DFT results

layered hexagonal GaN co-doped with 16.7 cat% Zn and 16.7 cat% Zr, held flat (on a wurtzite-phase (0001) template at 0% epitaxial strain, single quasirandom Ga₃₂Zn₈Zr₈N₄₈ supercell) was studied in HSE06 on r2SCAN+rVV10 geometries (remark: not checked against measurements), where its energy difference from the wurtzite film, E − E_film(wurtzite) equals 365.8 meV per formula unit.
Within optB88-vdW on rev-vdW-DF2 geometries, an ordered monolayer of the phosphonic acid C18H39O3P (R-PO(OH)2 → RPO3H* + ½ H2, R = octadecyl) on bare WC(0001), ending in W (3.9 × 10¹⁴ molecules/cm², 2 per cell) (remark: not checked against measurements; noisy by about 0.05 eV) is found to have a substrate workfunction (WF) before SAM deposition of 5.10 eV.